RPBE//rev-vdW-DF2 predicts that the reaction Ir(C2H4)2(acac)* → Ir(C2H4)2* + acac* on Ir(111) precovered with 11.2 Al per nm² (1.61 nm² cell, acac: acetylacetonate) (remark: the surface itself rearranges; an adsorbed state may be short-lived; the search may have missed a lower arrangement of the layer; DFT didn't follow the whole path) has an activation barrier from the adsorbed reactant of 0.22 eV.
optB88-vdW//rev-vdW-DF2 gives SiH3CH3* splitting into CH3* and SiH3* on the (112) facet of tetragonal WSi2, Si-terminated, with 8.0 Cl per nm² preadsorbed (periodic surface cell of 1.24 square nanometres) (remark: the same calculation in rev-vdW-DF2 missed its lab check on clean surfaces' barriers; the surface itself rearranges; the layer rearranges into a lower form than its reference; the layer has a lower arrangement that the search missed; counts from the reactant's rearranged layer; the top may be too high, as its layer is in a higher form than the reactant's; may include a further rebuilding of the surface; only an estimate, as no saddle converged) an activation barrier from the adsorbed reactant of 3.17 eV.
optB88-vdW//rev-vdW-DF2 predicts that the reaction HCHO* → HCO* + H* on Ru(0001) precovered with 2.9 CH2CHCH2 per nm² (1.02 nm² cell) (remark: the same calculation in rev-vdW-DF2 missed its lab check on clean surfaces' barriers) has an activation barrier from the adsorbed reactant of 0.17 eV and an energy of the transition state less that on the clean surface, both relative to the gas of -0.06 eV.
rev-vdW-DF2 gives the reaction cyclo[CH(SiI)CHCHCHCH]* → cyclo[CH(Si)CHCHCHCH]* + I* on Co/Si-terminated CoSi2(110) (remark: this method missed its lab check) an activation barrier from the adsorbed reactant of 0.16 eV.
RPBE//rev-vdW-DF2 gives SiH2(a) → SiH(a) + H(a) on the Pt(111) facet (remark: the saddle is mainly another motion than the bond's breaking) an activation barrier from the adsorbed reactant of 0.04 eV.
optB88-vdW//rev-vdW-DF2 predicts that the reaction Hf(MeCp)2(NH3)* → Hf(MeCp)2(NH2)* + H* on Hf/N-terminated HfN(100) (remark: the same calculation in rev-vdW-DF2 missed its lab check) has an activation barrier from the adsorbed reactant of 0.46 eV.
rev-vdW-DF2 gives the reaction Al(CH3CH(CH2)CH3)(iPr-amd)* → Al(CH3CH(CH2)CH3)* + iPr-amd* on Al-terminated NiAl(100) (iPr-amd: N,N'-diisopropylacetamidinate) (remark: this method missed its lab check; DFT didn't follow the whole path) an activation barrier from the adsorbed reactant of 0.94 eV.
optB88-vdW//rev-vdW-DF2 predicts that the bond-breaking step HCOOH* → CHOH* + oxygen adatom on rhodium (111) with a preadsorbed PF3 density of 3.0 nm⁻² (periodic surface cell of 1.01 square nanometres) (remark: the same calculation in rev-vdW-DF2 missed its lab check on clean surfaces' barriers; the barrier may be too high, as the path starts above the reactants' lowest state) has an activation barrier from the adsorbed reactant of 1.05 eV.